Simulation summary

Crystal & Symmetry & Case & Theory & Remark & Result \\
\hline
Cd2OSe & I-42d, No. 122 & electron transport & HSE06 with spin–orbit coupling & - & highest power factor over relaxation time (300 K) 1.3 ×10¹⁰ W/(m K² s); highest power factor over relaxation time (600 K) 3.6 ×10¹⁰ W/(m K² s); highest power factor over relaxation time (900 K) 6.5 ×10¹⁰ W/(m K² s) \\
LuBiO3 & Pnma & holes & r2SCAN with spin–orbit coupling & - & highest power factor over relaxation time (with a coefficient of at least 100 microvolt per K, 300 K) 6.0 ×10¹⁰ W/(m K² s) \\
Zn3InGaO6 & R3m, No. 160 & electron transport & HSE06 with spin–orbit coupling & - & highest power factor over relaxation time (300 K) 2.1 ×10¹⁰ W/(m K² s); highest power factor over relaxation time (600 K) 5.7 ×10¹⁰ W/(m K² s); highest power factor over relaxation time (900 K) 10 ×10¹⁰ W/(m K² s) \\
CaAgP & P-62m, No. 189 & electron transport & r2SCAN with spin–orbit coupling & The undoped crystal's own electrons and holes change the coefficient by 10 μV/K or more up to 10¹⁸ per cm³ at 300 K, up to 10¹⁹ at 600 K and up to 10¹⁹ at 900 K, and the second set's often at heavier doping and lower temperature too. Those values, of which some even have their sign reversed, hang on the gap, and on giving electrons and holes the same relaxation time. r2SCAN usually makes a gap too narrow. HSE06 gives these bands a gap of 0.18 eV & highest power factor over relaxation time (300 K) 0.76 ×10¹⁰ W/(m K² s); highest power factor over relaxation time (600 K) 3.9 ×10¹⁰ W/(m K² s); highest power factor over relaxation time (900 K) 11 ×10¹⁰ W/(m K² s) \\